Computed values

GGA-PBE run on TiRu2 (I41/amd), (001) surface, 17.6 Å film finished: average DOS within approximately ±0.2 eV of the Fermi level = 1.228 states/eV per atom
GGA-PBEsol run on MnFe₂Co₂ (#71) (remark: doubtful) finished: average DOS within approximately ±0.2 eV of the Fermi level = 1.372 states/eV per atom, spin polarization near E_F = -15.26 %, highest spin magnetic moment among all atomic sites = 1.709 μ_B